formula & case & functional & remark & result \\
\hline
Ru(0001) slab with an ordered (2×2) overlayer of O adatoms in threefold hcp positions (¼ monolayer) & C atom (bonded to O and Ru, and to 3 Ru of the surface; one of 2 alike) of intact adsorbed RuCpEt(CO)2, surface coverage 0.99 nm⁻² & r2SCAN+rVV10 & at best metastable, as a reacted form is lower & bond length C-O 1.24 Å; bond length C-Ru 1.98 Å; shortest bond length C-Ru (to the surface) 2.17 Å; longest bond length C-Ru (to the surface) 2.26 Å; height above the adsorbate-free surface's top heavy atom 0.5 Å \\
bare Rh(111) & C atom (in C6H5CoO; bonded to O and Co, and to 3 Rh of the surface) of the adsorbed product of the step CoCp(CO)2 → Co(C5H5)(CO)* + CO*, coverage 1.01 per nm² & r2SCAN+rVV10 & the product may have lower forms & bond length C-O 1.23 Å; bond length C-Co 1.82 Å; shortest bond length C-Rh (to the surface) 2.10 Å; longest bond length C-Rh (to the surface) 2.33 Å; height above the adsorbate-free surface's top heavy atom 1.6 Å \\
clean Mo(110) & C atom (bonded to O and 2 C, and to Mo of the surface) of intact adsorbed acetylacetone (enol), surface coverage 0.89 nm⁻² & r2SCAN+rVV10 & - & bond length C-O 1.37 Å; shortest bond length C-C 1.43 Å; longest bond length C-C 1.50 Å; bond length C-Mo (to the surface) 2.47 Å; height above the adsorbate-free surface's top heavy atom 2.1 Å \\
β-Si3N4(0001) surface with 6.0 NH2 and 6.0 NH groups per nm² & C atom (in C5HF6O2, which has no bond to the surface; bonded to O and 2 C; one of 2 alike) of reacted hexafluoroacetylacetone (enol) (split into C5HF6O2 (with no bond to the surface) and H (on N)), surface coverage 0.67 nm⁻² & r2SCAN+rVV10 & other products may be lower & bond length C-O 1.24 Å; shortest bond length C-C 1.41 Å; longest bond length C-C 1.55 Å; height above the adsorbate-free surface's top heavy atom 2.8 Å \\